DFT results

According to r2SCAN+rVV10, a single Cu adatom on Ta(110) with Zn in a quarter of its top layer (remark: the added element's arrangement is assumed) has a d_TS(ad–Ta), shortest, lowest-barrier hop of 2.52 Å, a height above the topmost atom of the clean surface at the saddle point of the lowest-barrier hop of 1.97 Å, a q_Bader at the saddle point of the easiest hop of -0.40 e and an adatom local spin magnetic moment, magnitude, by Hirshfeld analysis at the saddle of the minimum-barrier hop of 0.00 μB.

At the r2SCAN on r2SCAN+rVV10 geometries level, a surface O atom (bonded to 3 Hf, and to Si of the adsorbate; 1.3 Å below the adsorbate-free surface's top heavy atom) beside the adsorbed product of the step O-H* + Si(nPr)(OMe)3 → O-Si(nPr)(OMe)2* + MeOH on hydroxylated monoclinic HfO2(-111), with 2.3 terminal OH and 2.3 bridging OH per nm² (coverage 0.76 per nm²) (remark: the product may have lower forms) shows a ground-state QTAIM charge of O of -1.44 e and a Bader charge of O with the core hole (hole charge included) of -0.87 e.

At the r²SCAN level, the Sn_Si–V_Si complex in elemental silicon-I (lowest-energy configuration for each charge state) (remark: the spin is unsure) shows a (1-/0) defect level above the top of the valence band of 0.52 eV, a pressure derivative of the (0/-1) level position above the valence-band maximum of -4 meV/GPa and a pressure coefficient of E_C − ε(0/-1) of -14 meV/GPa.

At the HISS level, a vacancy of Ga in CuAu-I ordered InGaAs2 [P-4m2] (net spin 1 μB at charge -2 and 0 μB at charge -3) (remark: such barriers missed their lab check, and real ones can be far lower) shows a classical barrier for electron capture at charge state -2 (configuration-coordinate diagram) of 0.03 eV, a Marcus barrier for electron capture in charge state -2 of 0.02 eV and a hole capture barrier from Marcus theory (initial charge state -3) of 0.16 eV.

According to r²SCAN, an In atom (neighbours O at 2.06, 2.07, 2.12, 2.19 and 2.19 Å; nearest metal Ga at 2.90 Å; 4.53 Å from the defect) at an O vacancy (charge +1; the missing O was bonded to 2 In and 1 Ga; nearest metals Ga at 1.7 Å, In at 2.0 Å, In at 2.3 Å, Ga at 3.3 Å and Zn at 3.8 Å) in InGaZnO4 in a low-density amorphous state at 4.75 g/cm³ (remark: a learned potential made the glass; this form is never the stable one in HSE06) has a local s spin magnetization inside the PAW sphere of 0.002 electrons, a spin-up minus spin-down p occupancy of the atom's PAW sphere of 0.001 electrons and a d-projected spin population within the atomic PAW sphere of 0.000 electrons.

According to r²SCAN, C on O's site next to Hf on Al's site in alpha-Al2O3 [R-3c] (charge -1, C1 symmetry, atom: the defect's C, with 3 Al and 1 Hf as neighbours) has an ω_E (stiffest axis, all other atoms clamped) of 1000 1/cm, a second-highest vibrational wavenumber from the single-atom partial Hessian (all other atoms frozen) of 848 1/cm and an Einstein wavenumber along the softest principal axis (all other atoms fixed) of 609 1/cm.

At the r2SCAN + T-matrix and Boltzmann transport level, Zn on Cd's site in zinc-blende CdTe [F-43m] (neutral, 1e20 defects/cm³) (remark: this method missed its lab check; a lower structure may have been missed; this charge state may not be the stable one) shows a 300 K lattice thermal conductivity with phonon MFPs boundary-limited to 20 nm of 1.30 W/(m K), a 300 K lattice thermal conductivity with phonon MFPs boundary-limited to 100 nm of 2.42 W/(m K) and a 300 K lattice thermal conductivity with phonon MFPs boundary-limited to 1000 nm of 4.20 W/(m K).

According to PBEsol + Boltzmann transport with a constant relaxation time, niobium gallium carbide MAX phase (at the r2SCAN equilibrium geometry) (remark: the same calculation in r2SCAN missed its lab check on Hall coefficients for a constant mean free path; a component's sign depends on the scattering that is assumed; so anisotropic that a polycrystal's value can lie far from the mean) has an initial slope dρ_H/dB of the ordinary Hall resistivity for B ∥ a at 295 K (negative if electron-like) of -3.89 ×10⁻¹⁰ m³/C, a weak-field ordinary Hall constant at 295 K for a c-axis field (positive if hole-like) of -0.055 ×10⁻¹⁰ m³/C and a direction-averaged ordinary low-field Hall coefficient R_H at 295 K (negative for electrons) of -2.61 ×10⁻¹⁰ m³/C.

At the rev-vdW-DF2 level, a stack of two identically oriented MoS2 monolayers with an interlayer registry halfway between AbA BcB and AbA CaC (anion sites in capitals, lowest plane first, at a biaxial strain of +1%) (remark: not checked against measurements; sensitive to the choice of valence shells) shows a relative energy with respect to AbA BcB stacking of 16.88 meV per unit cell and a van der Waals gap (distance between facing atomic planes) of 3.123 Å.

According to ωB97M-V//ωB97X-D3(BJ), the gas-phase dissociative electron attachment e⁻ + Hf(OH) → Hf + OH⁻ (remark: not checked against measurements; an atom's spin-orbit lowering may be too small) has a 0 K thermochemical limit for the reaction of 3.93 eV.

According to HSE06-D3(BJ)//r2SCAN+rVV10, the etch step (*O)3SiF + H2O(g) + H2O(g) → (*O)2SiF(OH) + *OH + H2O(g) (H2O breaking the Si-O back bond, with a second H2O as the proton's relay) on α-cristobalite SiO2(101) with 4.9 single silanols per nm² (1.63 nm² cell) (remark: not checked against measurements; a better way to the gas may need less) has a desorption energy of the gas-phase product of 0.41 eV.

According to r2SCAN-D4//ωB97X-D3(BJ), the reaction SeHBr(g) + e⁻ → SeBr(g) + H⁻(g) (remark: not checked against measurements) has a 0 K thermochemical limit for the reaction of 2.23 eV.

At the r2SCAN+rVV10 level, bis(ethylcyclopentadienyl)ruthenium adsorbed on a full inhibitor layer of benzenethiol (bound by PhSH → C6H5* + S* + ½ H2; 1.9 per nm²) on bare Ru(0001) surface (1.57 nm² of surface per supercell) (remark: not checked against measurements) shows an adsorption energy for molecular (undissociated) adsorption, negative if favorable of -0.91 eV.

According to PBEsol + Boltzmann transport with a constant relaxation time, SnZnBa [P63/mmc] (at the r2SCAN equilibrium geometry) (remark: the same calculation in r2SCAN missed its lab check on Hall coefficients for a constant mean free path; the mean Hall coefficient's sign depends on the scattering that is assumed; so anisotropic that a polycrystal's value can lie far from the mean) has an initial slope dρ_H/dB of the ordinary Hall resistivity for B ∥ a at 295 K (negative if electron-like) of 11.0 ×10⁻¹⁰ m³/C, a weak-field ordinary Hall constant at 295 K for a c-axis field (positive if hole-like) of 104 ×10⁻¹⁰ m³/C and a direction-averaged ordinary low-field Hall coefficient R_H at 295 K (negative for electrons) of 42.0 ×10⁻¹⁰ m³/C.

According to PBEsol, randomly distributed Mo_Si substitutional defects in moly disilicide [I4/mmm] (9% of Si sites, equivalent to 5.8 per 100 total lattice sites) has a minimum interatomic distance r_min for Mo-Mo pairs of 2.37 Å, a shortest Mo–Si distance of 2.40 Å and a minimum interatomic distance r_min for Si-Si pairs of 2.42 Å.

At the LDA level, monoclinic (P21/c) HfO2 with Ti on 6.25% of the cation sites (stress-free, one quasi-random Hf30Ti2O64 cell) (remark: not checked against measurements) shows a mean optical dielectric constant of 5.13.